Ge6S2SeTe3 in P1, P substituting for S (site 1 of 2), 1 in 4
functional: DFT (PBEsol)
a: 3.962 Å
b: 6.794 Å
lattice constant c: 10.84 Å
average distance from the impurity site to the 3 nearest atoms: 2.519 Å
change in cell volume per atom: -1.599 %

Cu₇NaO₄ in C2/m, No. 12
functional: DFT (PBEsol)
a: 6.183 Å
b: 5.950 Å
lattice constant c: 8.727 Å